Compound & Space group & Functional & Result \\
\hline
Cs3 O4 Re1 & I-42m & r2SCAN & calculated minimum vertical band gap 2.394 eV \\
YNiP2 & I-4m2 & SOGGA11 & formation energy from the elements -1.17 eV/atom \\